Compound & Space group & Theory & Result \\
\hline
CaV(CO3)2 & R-3 & r²SCAN+U & elastic stiffness C11 205 GPa; elastic stiffness C12 81.8 GPa; elastic stiffness C13 71.4 GPa; elastic stiffness C33 107 GPa; elastic stiffness C44 44.8 GPa; elastic stiffness C14 26.9 GPa \\
RuCdBa$_3$O$_6$ & R$\bar{3}$c, rhombohedral & r2SCAN & elastic stiffness C11 164 GPa; elastic stiffness C12 79.9 GPa; elastic stiffness C13 62.2 GPa; elastic stiffness C33 201 GPa; elastic stiffness C44 30.8 GPa; elastic stiffness C14 -4.0 GPa \\
GaFe$_3$ & Pm$\bar{3}$n, cubic & r2SCAN & elastic stiffness C11 329 GPa; elastic stiffness C12 51.3 GPa; elastic stiffness C44 22.1 GPa \\
In$_2$Ba$_3$Ge$_2$ & Immm, orthorhombic & r2SCAN & elastic stiffness C44 18.7 GPa; elastic stiffness C55 14.1 GPa; elastic stiffness C66 27.6 GPa \\
ZrFe2SiC & Cmcm & r2SCAN & elastic stiffness C11 266 GPa; elastic stiffness C12 149 GPa; elastic stiffness C13 119 GPa; elastic stiffness C22 272 GPa; elastic stiffness C23 100 GPa; elastic stiffness C33 329 GPa \\
BiNaO$_2$ & C2/c, monoclinic & r2SCAN & elastic stiffness C44 25.4 GPa; elastic stiffness C55 47.0 GPa; elastic stiffness C66 14.7 GPa; elastic stiffness C15 -7.1 GPa; elastic stiffness C25 0.9 GPa; elastic stiffness C35 -9.2 GPa \\
AuLa$_2$Ca & Cmcm, orthorhombic & r2SCAN & elastic stiffness C44 13.3 GPa; elastic stiffness C55 26.7 GPa; elastic stiffness C66 16.1 GPa \\
RuLiF$_6$ & R$\bar{3}$, rhombohedral & r2SCAN & elastic stiffness C11 37.3 GPa; elastic stiffness C12 -3.4 GPa; elastic stiffness C13 15.1 GPa; elastic stiffness C33 60.3 GPa; elastic stiffness C44 24.4 GPa; elastic stiffness C14 -7.3 GPa \\
C$_{16}$H$_6$F$_{10}$N$_2$ & P$\bar{1}$, triclinic & r²SCAN+rVV10 & elastic stiffness C11 18.8 GPa; elastic stiffness C12 10.2 GPa; elastic stiffness C13 9.9 GPa; elastic stiffness C22 32.0 GPa; elastic stiffness C23 13.6 GPa; elastic stiffness C33 22.8 GPa \\
InSe & C2/m, monoclinic & r²SCAN+rVV10 & elastic stiffness C11 86.3 GPa; elastic stiffness C12 15.2 GPa; elastic stiffness C13 19.3 GPa; elastic stiffness C22 60.5 GPa; elastic stiffness C23 9.1 GPa; elastic stiffness C33 27.8 GPa \\
C$_7$H$_5$O$_2$Cl & P$\bar{1}$, triclinic & r²SCAN+rVV10 & elastic stiffness C44 15.3 GPa; elastic stiffness C55 6.6 GPa; elastic stiffness C66 7.0 GPa; elastic stiffness C14 -0.4 GPa; elastic stiffness C15 0.2 GPa; elastic stiffness C16 0.5 GPa \\
HfCrAgS$_4$ & Cm, monoclinic & r2SCAN & elastic stiffness C44 40.8 GPa; elastic stiffness C55 30.2 GPa; elastic stiffness C66 10.1 GPa; elastic stiffness C15 5.6 GPa; elastic stiffness C25 2.8 GPa; elastic stiffness C35 -17.9 GPa \\
Al$_3$Mo$_2$V$_2$ & R$\bar{3}$m, rhombohedral & r2SCAN & elastic stiffness C11 287 GPa; elastic stiffness C12 135 GPa; elastic stiffness C13 133 GPa; elastic stiffness C33 260 GPa; elastic stiffness C44 69.7 GPa; elastic stiffness C14 41.1 GPa \\
KCu4AsS4 & P21 & r2SCAN & elastic stiffness C11 78.3 GPa; elastic stiffness C12 32.6 GPa; elastic stiffness C13 36.4 GPa; elastic stiffness C22 73.2 GPa; elastic stiffness C23 32.5 GPa; elastic stiffness C33 75.7 GPa \\
GaRu$_2$Sc & P4/mmm, tetragonal & r2SCAN & elastic stiffness C11 284 GPa; elastic stiffness C12 132 GPa; elastic stiffness C13 138 GPa; elastic stiffness C33 274 GPa; elastic stiffness C44 90.1 GPa; elastic stiffness C66 74.3 GPa \\
Fe$_6$MgGe$_6$ & P6/mmm, hexagonal & r2SCAN & elastic stiffness C11 238 GPa; elastic stiffness C12 71.9 GPa; elastic stiffness C13 55.6 GPa; elastic stiffness C33 303 GPa; elastic stiffness C44 53.4 GPa \\